DFT results

Q: What does DFT-r2SCAN give for Mo₂NH₂ (Fdd2)?
A: The net spin moment is 0.00 Bohr magnetons per atom.

Q: What does DFT-r2SCAN give for the Be₂PH(011̄2) surface (R3̄m)?
A: The E_surf is 0.05 J/m2.

Q: What does DFT-r2SCAN give for Pd₅TlTe₂ (I4/mmm)?
A: The line resistivity at 8 nm linewidth and 300 K (square cross-section, r2SCAN) is 47.6 uOhm cm.

Task: estimate the DFT-r2SCAN result for SiB₂O₅ (P3₁21).
Answer: V/N 10.7 A^3/atom

Task: estimate the Eliashberg theory (on r²SCAN's linear response, with PBEsol's spin-orbit correction) result for Sc₂TaPt₉ (P4/mmm).
Answer: Sommerfeld constant from r2SCAN with any spin-orbit coupling correction included 9.59 mJ/(mol K²), superconducting transition temperature from anisotropic Eliashberg theory in r2SCAN, including any correction for spin-orbit coupling 0.0 K, electron-phonon coupling parameter λ_el-ph 0.13, T_c (isotropic Migdal–Eliashberg) 0.0 K, product λ⟨ω²⟩ of EPC constant and mean square phonon frequency in r2SCAN, with any SOC correction 30 meV² and ω_log (r2SCAN, with any SOC correction) 12.5 meV

Q: What does DFT-r2SCAN give for TaMo4N3 (P-6m2)?
A: The calculated band-gap energy is 0.00 eV.

Q: What does DFT-r2SCAN give for LiTiAu₆ (Fm3̄m)?
A: The crystallographic density D_x is 15.13 g/cm³, the E_coh is 3.61 eV per atom and the Fermi-level density of states is 0.682 per eV per atom.

Q: What does DFT-r2SCAN give for Ti2TlC (P4/nmm)?
A: The V/N is 16.0 A^3/atom.

Q: What does DFT-r2SCAN give for AlN (P6₃mc)?
A: The ΔH_f is -1.05 eV per atom.
In experiments on AlN (hexagonal, P63mc), the formation enthalpy is -318 kJ/mol (298 K).

Task: estimate the DFT-r2SCAN result for CdBi₂O (P2/m) (wavelength: 633, thickness: 10).
Answer: ⟨ε_2^inter⟩ (λ = 800–2500 nm) 49.4

Q: What does r²SCAN+rVV10 give for V₂O₅ (I4/mmm)?
A: The crystallographic density D_x is 3.74 g/cm³, the energy relative to competing phases is 64 meV/atom and the E_coh is 5.89 eV per atom.
When V2O5 (Pmmn) is measured, the cohesive energy is 5.6292 eV per atom (0 K). When V2O5 (orthorhombic, Pmmn) is measured, the density is 3.35 g/cm³ (theoretical density).

Task: estimate the r²SCAN+U result for NiCr₂O₇ (P2₁/c).
Answer: crystallographic density D_x 3.12 g/cm³ and energy relative to competing phases 15 meV/atom